Simulation summary

unsupported (-111) nanosheet comprising 6 cationic layers of m-Hf0.5Zr0.5O2 (P21/c), Hf and Zr in alternate planes, 2×1 cell, bare, doped with 1 Si for Hf per 88 Å² cell, dopants in the second cation layer; r2SCAN on r2SCAN+rVV10 geometries (remark: not checked against measurements); E_sol (α-cristobalite in, m-HfO2 out): 2.223 eV per Si; doping-induced change in the vacuum level difference (dopant-side surface minus opposite surface): -0.17 eV